Computed values

r²SCAN predicts that Al6Ga2Co in P-62m, no. 189 (remark: metallic, and in good metals electrons carry most of the heat) has an electron thermal conductivity ke at 300 K (WF law) of 36 W/(m K), a bulk/shear modulus ratio of 2.01, a longitudinal elastic wave velocity (vl) of 5.81 km s⁻¹, a S-wave velocity VS of 3.18 km s⁻¹, an average speed of sound of 3.55 km s⁻¹, a Debye characteristic temperature of 422 K and a κ_min of 1.1 W/(m K).
r²SCAN gives BaAg2 in P6/mmm (remark: metallic, and in good metals electrons carry most of the heat) an electron thermal conductivity ke at 300 K (WF law) of 52 W/(m K), a bulk/shear modulus ratio of 2.26, a longitudinal elastic wave velocity (vl) of 2.98 km s⁻¹, a S-wave velocity VS of 1.57 km s⁻¹, an average speed of sound of 1.76 km s⁻¹, a Debye characteristic temperature of 169 K and a κ_min of 0.36 W/(m K).